First-principles data

According to r²SCAN ΔSCF, Cl on O's site next to Li on Ga's site in β-Ga2O3 in C2/m (charge -1, on the Ga site with 4 O at 1.84 to 1.87 Å and the O site with 3 Ga at 1.84 to 1.94 Å, atom: Cl with 1 Li at 2.28 Å, 2 Ga at 2.32 Å and 5 O at 2.90 to 2.95 Å, part of the defect) (remark: such values missed their lab check, which had only other elements) has a core-level Cl 2p binding-energy shift (relative to Cl on O's site at charge +1) of -1.37 eV, an initial-state part of the Cl 2p shift (relative to Cl on O's site at charge +1) of -1.44 eV and a final-state (screening) part of the Cl 2p shift (relative to Cl on O's site at charge +1) of 0.07 eV.

According to PBEsol ΔSCF on r²SCAN geometries, a chlorine–tantalum defect pair (Cl_S–Ta_W) in tungstenite (WS₂) in P6₃/mmc (2H polytype, at the measured lattice, charge 0, atom: Cl with 2 W at 2.47 Å, 1 Ta at 2.50 Å and 4 S at 3.14 to 3.17 Å, part of the defect) (remark: such values missed their lab check, which had only other elements) has a core-level Cl 2p binding-energy shift (relative to Cl on S's site at charge +1) of -0.56 eV.